Calculated properties

triclinic SnAg$_2$BaTe$_3$S (space group P1) by r2SCAN with spin–orbit coupling -> SOC-induced valence-band spin splitting 45 meV, valence-band spin-splitting coefficient α 0.57 eV Å, conduction-band spin splitting 23 meV, conduction-band spin-splitting constant α 0.62 eV Å
monoclinic ZrAg$_3$Br$_7$ (space group Cm) by r2SCAN with spin–orbit coupling -> SOC-induced valence-band spin splitting 0.00 meV, conduction-band spin splitting 0.00 meV